DFT results

We ran r²SCAN on RhLiO2 in Fd-3m, No. 227 and found that its bulk modulus is 133 GPa.

We ran r2SCAN+rVV10 on the (11-20) surface of NiPo in P63/mmc (another cut, no spin) and found that its surface energy is 0.78 J/m2.

When Al12Sc2H in Cmmm, No. 65 (spin-paired calculation) is calculated with r²SCAN, the energy of formation is -0.18 eV/atom.

We ran r²SCAN on ZrTl2F6 in P-3m1, No. 164 and found that its volume is 17.3 Å³/atom.